{"compound": "rhombohedral Y2ZnGeO6", "space_group": "R3, #146", "method": "r2SCAN+D3(BJ)-ATM", "formation energy from the elements [eV/atom]": -2.84}